Computed values

Ta((CH3)3CN)(CH3NCH2)(N(CH3)2)2 adsorbed on Si-terminated TaSi2(10-12)
functional: rev-vdW-DF2
adsorbate net charge from Bader charge analysis: -0.89 e
ΔΦ (after minus before adsorption) at one adsorbate per 2.04 nm²: -1.11 eV
highest adsorbate normal-mode frequency (harmonic approximation): 3070 1/cm

SiClI on Ni-terminated δ-Ni2Si(100), axes b < a < c
functional: rev-vdW-DF2
remark: an adsorbate has partly split
adsorbate net charge from Bader charge analysis: 0.18 e
ΔΦ (after minus before adsorption) at one adsorbate per 1.05 nm²: 0.14 eV
highest adsorbate normal-mode frequency (harmonic approximation): 517 1/cm

HCN adsorbed on CH-precovered Ru(0001) with 9.8 CH per nm², lateral cell area: 1.02 nm²
functional: rev-vdW-DF2
adsorbate net charge from Bader charge analysis: -0.65 e
work-function difference between the surface with and without the adsorbate: -0.05 eV
highest adsorbate normal-mode frequency (harmonic approximation): 2937 1/cm

SiH(NMe2)3 adsorbed on bare α-quartz SiO2(0001), closed by siloxane bridges, molecular adsorbate, areal density 0.70 nm⁻²
functional: r2SCAN+rVV10
Q_Bader(adsorbate), net: 0.02 e
adsorption-induced vacuum level shift: 0.11 eV

AlEt3 adsorbed on hydroxylated rutile SnO2(110), with 4.7 terminal OH and 4.7 bridging OH per nm², molecular adsorbate, areal density 0.78 nm⁻²
functional: r2SCAN+rVV10
remark: the gap nearly closes, so it's sensitive to the cell and method; at best metastable, as a reacted form is lower in r2SCAN+rVV10
Q_Bader(adsorbate), net: 0.14 e
adsorption-induced vacuum level shift: 0.33 eV

Ta(N(CH3)2)2(NH3) adsorbed on N-terminated ε-TaN(10-11)
functional: rev-vdW-DF2
adsorbate net charge from Bader charge analysis: 0.06 e
ΔΦ (after minus before adsorption) at one adsorbate per 1.12 nm²: -1.51 eV
highest adsorbate normal-mode frequency (harmonic approximation): 3398 1/cm

Mo(N(CH3)2)3(NH) adsorbed on Mo/N-terminated β-Mo2N(001)
functional: rev-vdW-DF2
adsorbate net charge from Bader charge analysis: -0.87 e
ΔΦ (after minus before adsorption) at one adsorbate per 1.62 nm²: -0.82 eV
highest adsorbate normal-mode frequency (harmonic approximation): 3370 1/cm

AlH(EtCp) adsorbed on Al/Ni-terminated NiAl(110)
functional: rev-vdW-DF2
remark: some starts fell apart, so it may be short-lived
adsorbate net charge from Bader charge analysis: 0.19 e
ΔΦ (after minus before adsorption) at one adsorbate per 0.94 nm²: -0.77 eV
highest adsorbate normal-mode frequency (harmonic approximation): 3149 1/cm

CoCp(CO)2 adsorbed on fluorinated monoclinic HfO2(001), with 7.6 bridging F per nm², molecular adsorbate, areal density 0.95 nm⁻²
functional: r2SCAN+rVV10
remark: one of several forms of this termination; the surface is metastable, as it has a lower form
Q_Bader(adsorbate), net: 0.06 e
adsorption-induced vacuum level shift: -1.44 eV

atomic O adsorbed on β-Si3N4(10-10) carrying NH2 (4.5 per nm²) and NH (4.5 per nm²), adsorbate loading of 0.76 per nm²
functional: r2SCAN+rVV10
remark: at best metastable, as a reacted form is lower in r2SCAN+rVV10; a bond of the surface opens
Q_Bader(adsorbate), net: -1.04 e
adsorption-induced vacuum level shift: -0.08 eV
adsorbate magnetic moment, Hirshfeld spin analysis, magnitude: 0.00 μB

OSiO adsorbed on the Si-terminated Mo3Si(110) surface
functional: rev-vdW-DF2
adsorbate net charge from Bader charge analysis: -1.64 e
ΔΦ (after minus before adsorption) at one adsorbate per 1.35 nm²: 0.31 eV
highest adsorbate normal-mode frequency (harmonic approximation): 809 1/cm

SiMe3(OH) adsorbed on a free monolayer of MoS2, coverage 0.72 per nm², intact
functional: r2SCAN+rVV10
Q_Bader(adsorbate), net: 0.00 e
adsorption-induced vacuum level shift: -0.25 eV

CCCC adsorbed on the Al-terminated Al3Ta(110) surface
functional: rev-vdW-DF2
adsorbate net charge from Bader charge analysis: -4.72 e
ΔΦ (after minus before adsorption) at one adsorbate per 1.4 nm²: 0.14 eV
highest adsorbate normal-mode frequency (harmonic approximation): 1180 1/cm

PhSH adsorbed on hydroxylated α-Al2O3(0001), with 15.3 bridging OH per nm², molecular adsorbate, areal density 0.73 nm⁻²
functional: r2SCAN+rVV10
Q_Bader(adsorbate), net: 0.03 e
adsorption-induced vacuum level shift: 0.28 eV

IrF* on C-precovered Ir(111), 3.9 C nm⁻², lateral cell area: 1.03 nm²
functional: rev-vdW-DF2
remark: the search may have missed a lower arrangement of the layer
adsorbate net charge from Bader charge analysis: 0.05 e
work-function difference between the surface with and without the adsorbate: 0.26 eV
highest adsorbate normal-mode frequency (harmonic approximation): 617 1/cm

HfCp(NH) adsorbed on Hf/N-terminated HfN(100)
functional: rev-vdW-DF2
remark: the program warned about an electronic state
adsorbate net charge from Bader charge analysis: -0.42 e
ΔΦ (after minus before adsorption) at one adsorbate per 1.03 nm²: 0.33 eV
highest adsorbate normal-mode frequency (harmonic approximation): 3444 1/cm

tBuNH2 adsorbed on Si(100)-(2×1), with one H on each dimer atom, coverage 0.85 per nm², intact
functional: r2SCAN+rVV10
Q_Bader(adsorbate), net: 0.01 e
adsorption-induced vacuum level shift: -0.38 eV

CH2 adsorbed on Si-terminated MnP-type RhSi(011) (axes b < a < c)
functional: rev-vdW-DF2
adsorbate net charge from Bader charge analysis: -0.82 e
ΔΦ (after minus before adsorption) at one adsorbate per 1.58 nm²: -0.03 eV
highest adsorbate normal-mode frequency (harmonic approximation): 3080 1/cm

Cp adsorbed on Rh(211)
functional: rev-vdW-DF2
adsorbate net charge from Bader charge analysis: -0.14 e
ΔΦ (after minus before adsorption) at one adsorbate per 1.07 nm²: -0.64 eV
highest adsorbate normal-mode frequency (harmonic approximation): 3110 1/cm

SiF2I/NiSi(111) with mixed Ni/Si termination
functional: rev-vdW-DF2
adsorbate net charge from Bader charge analysis: -0.09 e
ΔΦ (after minus before adsorption) at one adsorbate per 1.16 nm²: 0.12 eV
highest adsorbate normal-mode frequency (harmonic approximation): 857 1/cm

CHCHCH/TiN(100) with mixed N/Ti termination
functional: rev-vdW-DF2
adsorbate net charge from Bader charge analysis: -1.01 e
ΔΦ (after minus before adsorption) at one adsorbate per 1.07 nm²: 0.68 eV
highest adsorbate normal-mode frequency (harmonic approximation): 2946 1/cm

Hf(NEt2)4 adsorbed on Mo(110), with half a layer of O in threefold hollows (2×1), coverage 0.55 per nm², intact
functional: r2SCAN+rVV10
remark: at best metastable, as a reacted form is lower in r2SCAN+rVV10
Q_Bader(adsorbate), net: 0.41 e
ΔΦ_ads: -1.17 eV

Al(N(CH3)2)Cl(ads) on RhAl(110) (Al/Rh-terminated)
functional: rev-vdW-DF2
adsorbate net charge from Bader charge analysis: 0.32 e
ΔΦ (after minus before adsorption) at one adsorbate per 1.01 nm²: -0.10 eV
highest adsorbate normal-mode frequency (harmonic approximation): 2983 1/cm

Ru(C2H5)F4 adsorbed on the Al-terminated RuAl(100) surface
functional: rev-vdW-DF2
adsorbate net charge from Bader charge analysis: -2.87 e
ΔΦ (after minus before adsorption) at one adsorbate per 1.07 nm²: 1.19 eV
highest adsorbate normal-mode frequency (harmonic approximation): 3013 1/cm